{"compound": "B27 titanium monosilicide", "system": "+1% uniaxial strain along [010], other dimensions held", "method": "PET-OMat-S (machine-learned potential)", "energy relative to the unstrained cell [meV/atom]": 1.173, "uniaxial stress, positive in tension [GPa]": 2.519}